We ran rev-vdW-DF2 on an atomically thin sheet of GeSb2Se4 (remark: doubtful) and found that its ionization energy is 5.8 eV. When an atomically thin sheet of InSe (uniaxially strained by +4% along a shortest lattice vector, transverse dimensions unchanged) is calculated with DFT (PBE), the ionization energy is 5.4 eV. When an atomically thin sheet of AlCl3 (-2% in-plane biaxial strain) is calculated with HSE06@PBE, the ionization energy is 8.7 eV. When a sheet of InI3 is calculated with DFT (r2SCAN), the ionization energy is 6.7 eV. When an atomically thin sheet of InTe is calculated with HSE06@PBE, the ionization energy is 5.8 eV. When an atomically thin sheet of SrGeO2 is calculated with DFT (r2SCAN), the ionization energy is 3.4 eV. We ran DFT (PBEsol) on an atomically thin sheet of LiBr and found that its ionization energy is 7.3 eV. When an atomically thin sheet of Ti3SeS5 is calculated with MS2, the ionization energy is 5.6 eV. When an atomically thin sheet of CdH2O2 is calculated with DFT (LDA), the ionization energy is 4.4 eV. We ran DFT (PBE) on an atomically thin sheet of In2SeS (+1.2% in-plane biaxial strain) (remark: doubtful) and found that its ionization energy is 6.3 eV. When an atomically thin sheet of GaS (+3% in-plane uniaxial strain perpendicular to the shortest lattice vector) is calculated with DFT (PBE), the ionization energy is 6.2 eV. We ran DFT (PBE) on a sheet of PtPdSe2S2 (remark: doubtful) and found that its ionization energy is 5.7 eV. We ran hybrid DFT (HSE06) on an atomically thin sheet of MoSeTe (remark: doubtful) and found that its ionization energy is 5.1 eV. When an atomically thin sheet of InSb3Se3Te3 (same cell size and shape as BiSb3Se3Te3) is calculated with DFT (LDA) (remark: doubtful), the ionization energy is 5.5 eV. We ran revPBE on a sheet of CrFeBr6 (+1.6% biaxial strain in its plane) (remark: not the ground state) and found that its ionization energy is 6.3 eV. We ran DFT (PBE) on an atomically thin sheet of Hf2ZrS2Se4 (+2% in-plane biaxial strain) and found that its ionization energy is 5.9 eV. When an atomically thin sheet of AlGaP2S6 is calculated with DFT (LDA), the ionization energy is 5.2 eV. We ran DFT (PBE) on an atomically thin sheet of Sb2SSeTe (+4.5% in-plane biaxial strain) (remark: doubtful) and found that its ionization energy is 5.3 eV. We ran DFT (PBEsol) on an atomically thin sheet of SnPt4Se10 (+3% in-plane biaxial strain) and found that its ionization energy is 5.6 eV. When an atomically thin sheet of ZnSnBr6 (+4% in-plane biaxial strain) is calculated with PW91, the ionization energy is 7.4 eV. We ran PBEsol+D3 on an atomically thin sheet of BiInSe3 (+3% in-plane biaxial strain) (remark: doubtful) and found that its ionization energy is 5.9 eV. We ran HSE06@PBE on an atomically thin sheet of AlN and found that its ionization energy is 6.2 eV. We ran DFT (PBE) on an atomically thin sheet of Bi4S3Te3 (+1% in-plane uniaxial strain perpendicular to the shortest lattice vector) (remark: doubtful) and found that its ionization energy is 5.3 eV. We ran DFT (PBEsol) on an atomically thin sheet of PbCl2 (uniaxial Δa/a_0 = -0.5%, with a the shortest lattice vector) and found that its ionization energy is 7.3 eV.